We ran r2SCAN molecular dynamics on the recoil ejection of SiH from the surface of 4H-SiC(0001) (H-covered, one H atop each uppermost Si) (kick 50° from the outward normal at a random open azimuth to the group SiH as a whole, which has 3 Si-C bonds to the surface and whose Si lies 1.49 Å below the highest atom, 0.98 nm² cell at 0 K, one trajectory after a recoil of 14.91 eV) and found that its Δz(SiH, t = 8.36 fs) is 0.52 Å, its Δz(SiH, t = 17.41 fs) is 1.00 Å, its Δz(SiH, t = 29.84 fs) is 1.53 Å, its Δz(SiH, t = 43.39 fs) is 2.02 Å, its Δz(SiH, t = 59.97 fs) is 2.52 Å and its Δz(SiH, t = 78.38 fs) is 3.01 Å.